crystal	space group	case	functional	remark	result
Mg₇Ga₄	No. 187	-	PBEsol	-	electronic density of states near the Fermi level (within about 0.4 eV) 0.327 states/eV per atom
Pt₂Sn₃	No. 194	point defect Cd_Sn (10-fold site), Cd doping level: 16.7%	optB88-vdW	-	electronic density of states near the Fermi level (within about 0.4 eV) 0.328 states/eV per atom
Au₃CuIn₂	No. 99	point defect Al_In (next to 6 Au and 4 Cu), 1 of 8 replaced	HSE06	-	electronic density of states near the Fermi level (within about 0.4 eV) 0.279 states/eV per atom
LaMnSiN	No. 129	-	r²SCAN	-	electronic density of states near the Fermi level (within about 0.4 eV) 0.552 states/eV per atom; near-E_F spin polarization -31.65 %; largest atomic spin magnetic moment 2.446 μ_B
La₆P₅S	No. 12	point defect V_P⁰ (site 2 of 3), 36-atom supercell	HSE06	-	electronic density of states near the Fermi level (within about 0.4 eV) 0.265 states/eV per atom
Sc₃Pd₂Zn₇	No. 12	-	N12	-	electronic density of states near the Fermi level (within about 0.4 eV) 0.780 states/eV per atom
β-MoGe₂	-	point defect Ni_Ge, 1 of 18 replaced	r²SCAN	-	electronic density of states near the Fermi level (within about 0.4 eV) 0.392 states/eV per atom
Rh₃Sn₇	No. 229	point defect V_Rh⁰, 40-atom supercell	r2SCAN+SOC	-	electronic density of states near the Fermi level (within about 0.4 eV) 0.406 states/eV per atom
TaMoN	No. 129	point defect Mn_Ta, 1 of 8 replaced	optB88-vdW	-	electronic density of states near the Fermi level (within about 0.4 eV) 0.338 states/eV per atom; near-E_F spin polarization 12.71 %; total spin moment per cell 3.894 μ_B; largest atomic spin magnetic moment 3.628 μ_B
CuMoO₄-III	No. 2	-	optB88-vdW	not the ground state	electronic density of states near the Fermi level (within about 0.4 eV) 0.345 states/eV per atom; largest atomic spin magnetic moment 0.000 μ_B
Ca₅Ag₂Cd	No. 69	-	r2SCAN+SOC	-	electronic density of states near the Fermi level (within about 0.4 eV) 0.663 states/eV per atom
Mn₂Pd₃Ag₆	No. 12	-	WC	-	electronic density of states near the Fermi level (within about 0.4 eV) 0.387 states/eV per atom; near-E_F spin polarization -27.31 %; largest atomic spin magnetic moment 4.159 μ_B
W₁₃Cr₃	No. 38	point defect Ti_W (site 2 of 7), 1 of 26 replaced	HSE06	-	electronic density of states near the Fermi level (within about 0.4 eV) 0.333 states/eV per atom
Si7C5	Pm	neutral C vacancy (site 1 of 5), 48-atom cell	r²SCAN	-	electronic density of states near the Fermi level (within about 0.4 eV) 0.172 states/eV per atom
CaHfCu₄Al₂	No. 187	point defect Ca_Hf⁰, 32-atom supercell	PBEsol	-	electronic density of states near the Fermi level (within about 0.4 eV) 0.465 states/eV per atom
NbAuAl₂	No. 123	-	PBEsol	-	electronic density of states near the Fermi level (within about 0.4 eV) 0.392 states/eV per atom
TaW₇	No. 200	point defect Mn_W (14-fold site), Mn doping level: 7.14%	revTPSS	-	electronic density of states near the Fermi level (within about 0.4 eV) 0.559 states/eV per atom
Cu₈Al₃	No. 12	-	LDA	-	electronic density of states near the Fermi level (within about 0.4 eV) 0.270 states/eV per atom
CaMgCu	No. 157	-	HSE06	-	electronic density of states near the Fermi level (within about 0.4 eV) 0.499 states/eV per atom
CaCoS₂	No. 59	-	r²SCAN	-	electronic density of states near the Fermi level (within about 0.4 eV) 0.432 states/eV per atom
Sc₆InAl₅	No. 71	point defect V_Sc⁰ (next to 6 Al, 2 In and 6 Sc), 24-atom supercell	LDA	-	electronic density of states near the Fermi level (within about 0.4 eV) 0.657 states/eV per atom
NbSe5	-	I substituting for Se (next to 1 Nb and 2 Se) in a sheet, 1 in 30	PBEsol	-	electronic density of states near the Fermi level (within about 0.4 eV) 0.239 states/eV per atom
ErCo₂Si₂	No. 139	point defect Al_Si, Al doping level: 25%	MS0	doubtful: the cells may be in different spin or electronic states, so their differences needn't come from the stated change	electronic density of states near the Fermi level (within about 0.4 eV) 0.555 states/eV per atom; near-E_F spin polarization -34.00 %; total spin moment per cell 5.952 μ_B; largest atomic spin magnetic moment 2.885 μ_B
Sr3Ag8In3	C2/m	-	r2SCAN+D3(BJ)-ATM	-	electronic density of states near the Fermi level (within about 0.4 eV) 0.429 states/eV per atom